compound  symmetry  case  theory  remark  bulk modulus B [GPa]  measured
Pb6SnS3Se4  #8  -  MACE-MPA-0 (machine-learned potential)  -  42  -
MgYRh2Sn2  #164  at the lattice parameters of MgYRh2Ge2  HSE06  -  171  -
TaZnAl2  #119  -  SevenNet-l3i5 (machine-learned potential)  -  125  -
Fe3GaSn2  #191  -  MACE-MPA-0 (machine-learned potential)  not the ground state  106  -
TlHCl2  P21/m  -  rev-vdW-DF2  -  8  -
Mn2Al  #139  -  PBEsol  -  225  -
BaNbAs2  #194  -  SevenNet-l3i5 (machine-learned potential)  -  63  -
C15 ZrCo2  #227  -  MACE-MPA-0 (machine-learned potential)  -  167  bulk modulus = 153 GPa